Crystal  Space group  Case  experimental value  Theory  Remark  Result
Rb2Ag2ZrSe2Te2  C2  Te_Ag^{0} defect (site 2 of 2), 36-atom cell, from the pure elements  -  HSE06  -  defect formation enthalpy ΔH_f 1.9 eV
In6PAs4Sb  P3m1  neutral In vacancy (site 5 of 6), 36-atom cell  -  r²SCAN  doubtful: the moment doesn't fit the electron count, so bands are partly filled on this k-mesh  M_tot per cell 0.733 μB; max. atomic spin moment m_s 0.171 μB
MgPtAu6  C2/m  -  -  HSE06  -  near-Fermi-level density of states (DOS, window half-width ≈ 0.4 eV) 0.262 states/eV per atom
CrPt5  -  (010) film, about 12 Å thick, with Au for the outermost Pt  -  mBEEF  -  E_vac − E_F 5.1 eV
FeRh2Al3  P4/mmm  V_Rh^{0} defect, 24-atom cell, from the pure elements  -  HSE06  doubtful: it includes the strain energy of another functional's geometry  defect formation enthalpy ΔH_f 3.1 eV
CaZnOS  P63mc  (11-20) surface, 9.3 Å film  -  HSEsol  -  valence band maximum below the vacuum level 5.9 eV
PtPdAl  Pnma  Zn_Al defect, 1 in 8  -  PBEsol  -  substitutional energy 1.2 eV
BaCo2Ga9  P6/mmm  neutral Xe interstitial, 24-atom cell  -  r²SCAN  -  near-Fermi-level density of states (DOS, window half-width ≈ 0.4 eV) 0.281 states/eV per atom
CuCdGaS3  Cm  -  -  r²SCAN  -  ΔH_f -0.7 eV/atom
SrCaAl4O8  Imm2  F_O defect (site 1 of 3), 1 in 24  -  HSE06  -  calculated largest eigenvalue gap in the neighborhood of the Fermi level 5.580 eV; calculated ε(lowest unoccupied) − ε(highest occupied) 0.000 eV
Hf2ZrS4Se2  -  Sc_Zr defect in a sheet, 1 in 4  -  r2SCAN+rVV10  doubtful: it includes the strain energy of another functional's geometry  substitutional energy 0.5 eV
TiIrP  P-62m  (10-10) surface, 10.7 Å film  -  HSE06  -  E_vac − E_F 4.1 eV
Ti4VGe3  I4/mcm  (100) surface, 9.9 Å film  -  r²SCAN  -  near-Fermi-level density of states (DOS, window half-width ≈ 0.2 eV) 0.639 states/eV per atom; near-E_F spin polarization -0.82 %; max. atomic spin moment m_s 1.127 μB
IrWO5  Amm2  neutral O vacancy (next to 1 Ir and 1 W), 28-atom cell  -  r²SCAN  -  near-Fermi-level density of states (DOS, window half-width ≈ 0.4 eV) 0.297 states/eV per atom
Zr2NiP2  P63/mmc  (10-10) surface, 13.0 Å film  -  r2SCAN+SOC  -  near-Fermi-level density of states (DOS, window half-width ≈ 0.2 eV) 0.330 states/eV per atom
Bi2Te3  R3m  -  Bi2Te3 (tetradymite, R-3m): electron mass 0.58 m_e (density-of-states)  LDA  doubtful: the gap is so narrow that the bands may be inverted  electron effective mass m* 0.08 m0
SbSeCl  P3m1  free-standing 2D crystal, 1 layer  -  r²SCAN  doubtful  electron affinity 4.4 eV
Pb2Bi2S3Po2  P-3m1  P_Po defect, 1 in 8  -  optB86b-vdW  doubtful: it includes the strain energy of another functional's geometry  substitutional energy 1.1 eV
MgRhCo2C  Pmmm  Al_Mg defect, 1 in 6  -  HSE06  -  near-Fermi-level density of states (DOS, window half-width ≈ 0.4 eV) 0.278 states/eV per atom; near-E_F spin polarization -1.66 %; M_tot per cell 18.07 μB; max. atomic spin moment m_s 1.848 μB
NbW3Mo2  Imma  (110) surface, 8.1 Å film  -  PET-OMat-S (machine-learned potential)  -  surface energy per unit area 3.3 J m-2
ScMn2Al5  I4/mmm  Al_Sc^{0} defect, 32-atom cell, from the pure elements  -  MS-B86bl  doubtful: it includes the strain energy of another functional's geometry  defect formation enthalpy ΔH_f 2.4 eV
MnFe5Ni  R3m  -  -  r2SCAN+rVV10  doubtful: it includes the strain energy of another functional's geometry  ΔH_f 0.1 eV/atom
Pb4Sn3S2Te5  P1  Al substituting for Sn (next to 3 S and 3 Te), 1 in 6  -  HSE06  doubtful: it includes the strain energy of another functional's geometry  substitutional energy -0.2 eV
Ga2AlP3  Pm  V_Al^{0} defect (site 1 of 2), 24-atom cell  -  LDA  doubtful  M_tot per cell 0.090 μB; max. atomic spin moment m_s 0.032 μB